We ran ωB97X-D3(BJ) on the reactant complex of the gas-phase abstraction Rh(EtCp)(chd) + OH → Rh(cyclo[C(CHCH3)CHCHCHCH])(chd) + H2O (doublet; chd: 1,3-cyclohexadiene) and found that its length of the C–H bond that is cleaved in the reaction is 1.10 Å, its Mayer bond order of the reaction's scissile C–H bond is 0.94, its O–H distance (bond formed in the reaction) is 3.28 Å and its O-H MBO (bond formed on reaction) is 0.00.

We ran ωB97X-D3(BJ) on the gas-phase abstraction Al(CH3CH(CH3)O)(CH3)2 + H → Al(CH3CH(CH3)O)(CH2)(CH3) + H2 and found that its length of the reacting C–H bond in the first reactant is 1.10 Å, its Mayer's bond order for the reacting carbon-hydrogen bond in the first-listed reactant is 0.93, its Al partial charge in the first reactant (Hirshfeld scheme) is 0.61 e and its Hirshfeld (stockholder) charge on the carbon atom at the site of reaction in the first reactant is -0.31 e.

When the gas-phase transition structure for abstraction by Cl from Zn(CH₃)₂, forming Zn(CH₂)(CH₃) and HCl (reaction path with spin multiplicity 2) is calculated with ωB97X-D3(BJ), the C···H separation in the bond undergoing cleavage is 1.37 Å, the MBO(C–H) for the breaking bond is 0.43, the r_Cl–H (forming bond) is 1.49 Å and the Mayer bond order of the incipient Cl···H bond is 0.58.

When the transition state of the gas-phase abstraction Cu(P(CH3)3)(acac) + CH3 → Cu(CH3C(O)CHC(CH2)O)(P(CH3)3) + CH4 (doublet path; acac: acetylacetonate) is calculated with ωB97X-D3(BJ), the C···H separation in the bond undergoing cleavage is 1.29 Å, the MBO(C–H) for the breaking bond is 0.57, the r_C–H (forming bond) is 1.41 Å and the Mayer bond order of the incipient C···H bond is 0.49.